Calculated properties

Pt4S (P-42_1c) (at 10 GPa) was studied in DFT-PBEsol, where its electronic DOS in a window of about ±0.2 eV centered on the Fermi energy equals 0.477 states/eV per atom.

Within SevenNet-l3i5 (machine-learned potential), Ni7Si (Fm-3m) (-2.4% uniaxial strain along [111]) is found to have a strain energy per atom of 5.435 meV per atom and a uniaxial stress σ (positive in tension) of -6.773 GPa.

Sc3VCo4 (R-3m) was studied in SevenNet-0 (machine-learned potential), where its heat of formation equals -0.30 eV atom⁻¹.

Within hybrid DFT (HSE06), MgLu2SiO6 (R-3) (remark: doubtful) is found to have a hole effective mass (harmonic mean over directions) of 0.948 m₀.